First-principles data

tetragonal Ba3Ni2O6(101) (I4/mmm) (7.6 Å thick film) was studied in PBEsol (remark: doubtful), where its electron work function equals 4.00 eV.
Within v2-sregTM, FeAlGe (I4mm) is found to have a density of states N(E) averaged over approximately E_F ± 0.4 eV of 0.195 states/eV per atom, a spin polarisation near the Fermi level of 83.88 % and a maximum atom-resolved spin moment of 1.151 μB.
Within r2SCAN, selenium substituting for antimony (next to 1 In and 5 Sn) in tetragonal InSb3Sn2 (I4/mmm) (1 out of 15) is found to have an energy of substitution of -0.82 eV.
The (10-10) surface of Ti3Co2Au3 (P-62m) (17.6 Å film) was studied in HSEsol, where its density of states N(E) averaged over approximately E_F ± 0.2 eV equals 0.524 states/eV per atom.
The (110) surface of Fe4ZnGa (C2/m) (10.5 Å film) was studied in r2SCAN, where its nearest-neighbor distance averaged over all atoms equals 2.427 Å, its slab thickness between the outermost nuclei equals 9.177 Å and its minimum atomic pair distance r_min equals 2.347 Å.
Within HSE06, tetragonal CFeInNi2 (P4/mmm) (remark: not the ground state) is found to have a density of states N(E) averaged over approximately E_F ± 0.4 eV of 0.284 states/eV per atom, a spin polarisation near the Fermi level of 10.95 % and a maximum atom-resolved spin moment of 2.644 μB.
Within HSEsol+SOC, the (100) surface of Sr2BeP2 (Cmc21) (7.9 Å film) is found to have a calculated lowest direct bandgap of 1.506 eV.
Within BLYP, iodine substituting for tellurium in rhombohedral AsSn2Te (R-3m) (1 out of 7) is found to have a density of states N(E) averaged over approximately E_F ± 0.4 eV of 0.462 states/eV per atom.
Within r2SCAN, rhombohedral Br6K2ScTl (R3) is found to have a cell parameter a of 7.947 Å and a c-axis lattice parameter of 20.10 Å.
monoclinic Au8Mg2Pd(001) (C2/m) (6.2 Å thick film) was studied in r²SCAN+rVV10 (remark: doubtful: it includes the strain energy of another functional's geometry), where its γ_surf equals 1.43 J m⁻².
Antimony substituting for selenium (site 7 of 7) in a sheet of SSe7Sn4 (1 out of 21) was studied in PBEsol (remark: doubtful), where its energy of substitution equals 1.62 eV.
Within PBEsol, Ti2VC3 (I4/mmm) is found to have an elastic modulus C33 of 612.2 GPa, an elastic modulus C44 of 187.9 GPa and a ν_H of 0.211.
Within HSE06, a neutral antimony-on-copper antisite defect in cubic Cu3Gd3Sb4 (I-43d) (40-atom simulation cell) (remark: doubtful: the k-mesh, or the interpolation on it, may be too coarse) is found to have a total magnetization of the cell of 84 μB.
cubic AgBiSr2(110) (Fm-3m) (5.6 Å thick film) was studied in HSE06, where its calculated lowest direct bandgap equals 0.680 eV.
cubic Cu4NiZr (F-43m) was studied in PBEsol, where its density of states N(E) averaged over approximately E_F ± 0.4 eV equals 0.498 states/eV per atom, its arithmetic mean of the Voigt and Reuss shear moduli equals 67.46 GPa, its VRH-averaged elastic modulus E equals 178.7 GPa, its elastic modulus C11 equals 262.6 GPa, its elastic modulus C12 equals 123.6 GPa and its elastic modulus C44 equals 66.12 GPa.
Within TM, Pb2CdSeTe2 (C2/m) (remark: doubtful: it includes the strain energy of another functional's geometry) is found to have a heat of formation of -0.38 eV per atom.